Calculated properties

InLiO (P4/mmm, tetragonal) by DFT (LDA) (remark: doubtful: it includes the strain energy of another functional's geometry) => formation energy -1.4 eV/atom
Li2Ce (Fd-3m, cubic) by DFT-PBEsol => formation energy 0.3 eV/atom